Computed values

ZrHF$_{3}$ + BH$_{3}$ → ZrH$_{2}$F$_{2}$ + BH$_{2}$F (gas-phase ligand exchange) by ωB97M-V//ωB97X-D3(BJ) (remark: not checked against measurements) => enthalpy change of the reaction at 298 K 80.9 kJ/mol, Gibbs free energy of reaction at 100 °C and 1 bar 75.3 kJ/mol, Gibbs free energy of reaction at 200 °C and 1 bar 73.9 kJ/mol, Gibbs free energy of reaction at 300 °C and 1 bar 72.5 kJ/mol, Gibbs free energy of reaction at 400 °C and 1 bar 71.2 kJ/mol
abstraction reaction Cu(dmap)2(g) + H(g) → Cu(CH$_{3}$N(CH$_{3}$)CH$_{2}$CH(CH$_{2}$)O)(dmap)(g) + H$_{2}$(g), dmap: 1-dimethylamino-2-propoxide by ωB97M-V//ωB97X-D3(BJ) (remark: this method missed its lab check on transition metals' reaction enthalpies; a species has a lower, rearranged form) => enthalpy change of the reaction at 298 K -11.4 kJ/mol, Gibbs free energy of reaction at 100 °C and 1 bar -15.8 kJ/mol, Gibbs free energy of reaction at 200 °C and 1 bar -16.6 kJ/mol, Gibbs free energy of reaction at 300 °C and 1 bar -17.3 kJ/mol, Gibbs free energy of reaction at 400 °C and 1 bar -18.0 kJ/mol
gas-phase formation of Mo(OH)$_{4}$Cl and HCl from Mo(OH)$_{3}$Cl$_{2}$ and H$_{2}$O by protonolysis by ωB97M-V//ωB97X-D3(BJ) (remark: this method missed its lab check on transition metals' reaction enthalpies) => enthalpy change of the reaction at 298 K 8.6 kJ/mol, Gibbs free energy of reaction at 100 °C and 1 bar 11.5 kJ/mol, Gibbs free energy of reaction at 200 °C and 1 bar 12.0 kJ/mol, Gibbs free energy of reaction at 300 °C and 1 bar 12.3 kJ/mol, Gibbs free energy of reaction at 400 °C and 1 bar 12.5 kJ/mol
TiHI$_{3}$ + BH$_{3}$ → TiH$_{2}$I$_{2}$ + BH$_{2}$I (gas-phase ligand exchange) by PBE0-D3(BJ)//ωB97X-D3(BJ) (remark: not checked against measurements) => enthalpy change of the reaction at 298 K 115.8 kJ/mol